First-principles data

1. TiAl3-type VPt3, antiferromagnetic order between adjacent (101) planes: GGA-PBEsol density 18.36 g cm⁻³, ⟨d_NN⟩ 2.718 Å
2. Ir1 Mo1 Ni1 (space group #11), -1.5% biaxial strain parallel to (001): r²SCAN calculated bandgap energy 0.00 eV
3. CdAsP (space group R3m): TM calculated bandgap energy 0.00 eV
4. Ba4 Ca2 Ge1 Sn1 Te8 (space group #12), [001]–[010] shear strain: +1.5%: DFT-LDA (remark: doubtful) effective mass of electrons 0.26 m0